DFT results

Hf<sub>4</sub>CN<sub>3</sub> [#166] | PBEsol | calculated bandgap: 0.00 eV
YFe2Al [R-3m], (01-12) surface | r2SCAN | electron work function: 3.47 eV
Hf<sub>3</sub>BN<sub>2</sub> [#71] | the RPA on the volume (on r2SCAN's orbitals) | V<sub>RPA</sub>: 12.22 A^3/atom
orthorhombic SrCuO<sub>2</sub> | r2SCAN+U+rVV10 | E<sub>form</sub>: -2.00 eV/atom
AsF<sub>5</sub> [#194] | evGW0 | calculated bandgap: 11.42 eV
Pr<sub>5</sub>Sn<sub>3</sub> [#193], no spin | r2SCAN | E<sub>form</sub>: -0.81 eV/atom
WMo<sub>3</sub> [#225], (210)-oriented surface | r2SCAN | surface formation energy: 3.51 J/m²
Cs<sub>3</sub>Mg<sub>2</sub>F<sub>7</sub> [#139], (001)-oriented surface | r2SCAN | surface formation energy: 0.10 J/m²
nisbite (NiSb<sub>2</sub>) | PBEsol+DMFT at 600 K with a fixed double counting, paramagnetic | DMFT-calculated electronic gap of the paramagnet: 0.0 eV | m*/m<sub>band</sub> (DMFT): 1.11 | γ<sub>DMFT</sub> per f.u.: 3.6 mJ/(mol K²) | largest instantaneous local magnetic moment along one axis from DMFT: 0.98 μ_B | maximum persistent local magnetic moment along one axis in the paramagnetic state (DMFT): 0.05 μ_B
Fe<sub>6</sub>AlGe [#123] | PBEsol+DMFT at 600 K with a fixed double counting, paramagnetic | DMFT-calculated electronic gap of the paramagnet: 0.0 eV | m*/m<sub>band</sub> (DMFT): 4.29 | γ<sub>DMFT</sub> per f.u.: 251.4 mJ/(mol K²) | largest instantaneous local magnetic moment along one axis from DMFT: 2.27 μ_B | maximum persistent local magnetic moment along one axis in the paramagnetic state (DMFT): 1.68 μ_B
Sr<sub>3</sub>MnTiO<sub>7</sub> [#107], (110)-oriented surface | r2SCAN | surface formation energy: 1.12 J/m²
Na<sub>2</sub>GaH<sub>5</sub> [#141] | r2SCAN+rVV10 | net spin moment: 0.00 μB per atom
BaNi<sub>2</sub>Cu<sub>3</sub> [#191] | r2SCAN | compression modulus: 97 GPa
RuTaO<sub>4</sub> [#109] | r2SCAN | shear modulus: 100 GPa | tensile modulus: 264 GPa
Mg3HgTe4 [P-43m] | derived from the RPA on the volume (on r2SCAN's orbitals) | density (RPA): 4.84 g cm⁻³
Sr<sub>2</sub>TeCl<sub>2</sub> [#164] | diffusion Monte Carlo on cohesion (with LDA's fixed nodes, against r2SCAN) | DMC correction to E<sub>coh</sub>: 0.02 eV/atom